DFT results

r2SCAN gives Ti2FeCoPt2Al2 in P-4m2 a heat of formation of -0.82 eV atom⁻¹.
r2SCAN predicts that Ni5Al2 in Cccm has a heat of formation of -0.36 eV atom⁻¹.
r2SCAN predicts that La2Zn4In3Ga in P-4m2 has a heat of formation of -0.48 eV atom⁻¹.
r2SCAN+rVV10 gives Ba2SrPd4Bi3 in P-4m2 a heat of formation of -0.74 eV atom⁻¹.